First-principles data

## Rb2Pt(OH)6 [P-3]
r2SCAN+rVV10 results
hole mass (in the ab plane): 27 m_e
hole mass (along c): 1.9 m_e

## triclinic Bi<sub>2</sub>CuS<sub>3</sub> [P-1]
r2SCAN+rVV10 shifted to the HSE06 gap results
calculated onset above band gap: 0.60 eV
onset of direct absorption at 10 per μm: 1.56 eV
direct absorption at 589 nm: 22 per μm
efficiency of an ideal solar cell 0.5 μm thick by direct absorption: 13.9 %

## tetragonal Mg<sub>3</sub>RhCu<sub>2</sub> [P4/mmm]
r2SCAN meta-GGA results
mean Bader basin volume (Mg): 5.6 Å³
mean Bader basin volume (Rh): 26.1 Å³
mean Bader basin volume (Cu): 23.7 Å³

## monoclinic InGa<sub>2</sub>Te<sub>3</sub> [C2/m]
r2SCAN+rVV10 results
elastic constant (C44): 11.5 GPa
elastic constant (C55): 10.0 GPa
elastic constant (C66): 18.4 GPa
elastic constant (C15): 5.3 GPa
elastic constant (C25): 5.2 GPa
elastic constant (C35): 7.6 GPa

## monoclinic K<sub>3</sub>GaSe<sub>3</sub> [P2<sub>1</sub>/c]
r2SCAN+rVV10 results
elastic constant (C44): 7.2 GPa
elastic constant (C55): 11.4 GPa
elastic constant (C66): 4.6 GPa
elastic constant (C15): 3.9 GPa
elastic constant (C25): -3.9 GPa
elastic constant (C35): 3.4 GPa

## CeCu3Mn4O12 [Im-3]
r2SCAN+U results
interband ε2 (3 eV): 6.2
interband ε2 (5 eV): 4.8

## tetragonal ZrPt<sub>5</sub>As [P4/mmm]
r2SCAN meta-GGA results
plasma frequency: 2.63 eV
rms Fermi velocity: 3.45 ×10⁵ m/s
resistivity times mean free path: 26.7 ×10⁻¹⁶ Ω m²
lowest plasma frequency: 2.25 eV
highest plasma frequency: 2.81 eV
resistivity times mean free path along best axis: 23.6 ×10⁻¹⁶ Ω m²

## trigonal Tl<sub>2</sub>SnAs<sub>2</sub>O<sub>6</sub> [P-3m1]
r2SCAN+rVV10 results
electrons per atom (filled shells, Sn 5p): 0.9
band centre from the valence band top (filled shells, Sn 5p): -4.98 eV
electrons per atom (filled shells, As 4s): 1.2
band centre from the valence band top (filled shells, As 4s): -7.48 eV
electrons per atom (filled shells, As 4p): 1.8
band centre from the valence band top (filled shells, As 4p): -4.29 eV

## RbMnP2Se7 [P1]
r2SCAN+rVV10 results
band centre from the Fermi level (filled shells, Se 4p): -2.93 eV

## Tl2Sn2Si2O7 [P-3m1]
r2SCAN shifted to the HSE06 gap results
onset of direct absorption at 1 per μm: 3.70 eV
calculated onset above band gap: 0.67 eV
onset of direct absorption at 10 per μm: 4.03 eV
direct absorption at 589 nm: 0.00 per μm
efficiency of an ideal solar cell 0.5 μm thick by direct absorption: 0.4 %

## TaNb3Ru4 [P4/mmm]
r2SCAN meta-GGA results
mean Bader charge (Ta): 1.31 e
mean Bader charge (Nb): 1.10 e
mean Bader charge (Ru): -1.15 e

## theta-Ni2Si [P63/mmc]
r2SCAN meta-GGA results
plasma frequency: 5.53 eV
rms Fermi velocity: 4.68 ×10⁵ m/s
resistivity times mean free path: 8.19 ×10⁻¹⁶ Ω m²
lowest plasma frequency: 4.66 eV
highest plasma frequency: 5.92 eV
resistivity times mean free path along best axis: 7.45 ×10⁻¹⁶ Ω m²
experiment: Ni2Si (Pnma): plasma energy 2.4 eV (optical)

## As2SO6 [P21212]
r2SCAN+rVV10 results
hole density of states mass: 1.9 m_e
effective density of valence states at 300 K: 6.8e+19 per cm³
distance to the next valence band: 0.00 eV

## orthorhombic Sc<sub>2</sub>NbRu<sub>3</sub> [Cmmm]
r2SCAN meta-GGA results
mean interband ε2 from 800 to 2500 nm: 18

## Y3Pd2Al4 [C2/m]
r2SCAN meta-GGA results
calculated band gap: 0.0 eV

## rhombohedral Mg<sub>2</sub>Al<sub>3</sub>VS<sub>8</sub> [R-3m]
HSE06 hybrid DFT results
calculated least direct gap: 2.38 eV

## tetragonal NiV<sub>2</sub>O<sub>6</sub> (nickel(II) metavanadate) [P4<sub>2</sub>/mnm]
r2SCAN+U results
magnetic moment: 0.0 μB/atom

## orthorhombic BaLaZn<sub>10</sub> [Pmmm]
r2SCAN meta-GGA results
elastic constant (C11): 137 GPa
elastic constant (C12): 41.4 GPa
elastic constant (C13): 43.2 GPa
elastic constant (C22): 95.5 GPa
elastic constant (C23): 54.7 GPa
elastic constant (C33): 94.6 GPa

## ordered Rb0.5K1.5CuP [Pm, no. 6]
r2SCAN+rVV10 results
mean Bader charge (Rb): 0.71 e
mean Bader charge (K): 0.74 e
mean Bader charge (Cu): -0.11 e
mean Bader charge (P): -1.36 e

## NaW2O5(AsO4) [P212121]
r2SCAN shifted to the HSE06 gap results
refractive index at long wavelengths: 2.01
electronic permittivity: 4.04
refractive index at 589 nm: 2.08
birefringence at long wavelengths: 0.068
birefringence at 589 nm: 0.087
Abbe number: 20

## KNaPrNbO5 [P4/nmm]
r2SCAN shifted to the HSE06 gap results
refractive index at 589 nm (across c): 1.91
refractive index at 589 nm (along c): 1.89

## tetragonal LaCoSb<sub>2</sub> [P4/nmm]
r2SCAN meta-GGA results
quadrupole coupling size (Co): 22.8 MHz
highest NQR line (Co): 4.49 MHz

## tetragonal Co<sub>2</sub>RhSi<sub>2</sub> [P4/mbm]
r2SCAN meta-GGA results
resistivity times mean free path along worst axis: 14.2 ×10⁻¹⁶ Ω m²

## monoclinic Li<sub>2</sub>PbMg<sub>3</sub>O<sub>6</sub> [C2/m]
r2SCAN meta-GGA results
mean Bader charge (Li): 0.90 e
mean Bader charge (Pb): 2.07 e
mean Bader charge (Mg): 1.75 e
mean Bader charge (O): -1.52 e